Calculated properties

Formula & Space group & System & Theory & Electronic density of states near the Fermi level (within about 0.4 eV) [states/eV per atom] \\
\hline
orthorhombic La$_{3}$Pd & Cmcm, #63 & neutral Pd vacancy (V$_\text{Pd}$), 24-site supercell & DFT (r2SCAN) & 1.330 \\
tetragonal Ti$_{2}$Pd$_{9}$Ge & P4/mmm, #123 & Au incorporated on the Pd sublattice (Au$_\text{Pd}$) (site 3 of 4), site fraction 1/36 & r²SCAN+SOC & 0.370 \\